According to HSE, a Sb substitutional on N (Sb_N) in β-Si3N4 (charge -3, spin 1/2, on the N site with 3 Si at a mean 1.74 Å, about C1 symmetry, nucleus: Sb with 3 Si at 2.39 to 2.69 Å, part of the defect and with the most spin) (remark: this charge is never the stable one; the isotropic part lacks core polarization) has an A(¹²¹Sb) principal value (smallest in magnitude) of -379 MHz, a principal component of the ¹²¹Sb hyperfine A tensor with the middle absolute value of 413 MHz and a largest-magnitude principal component of A(¹²¹Sb) of -422 MHz.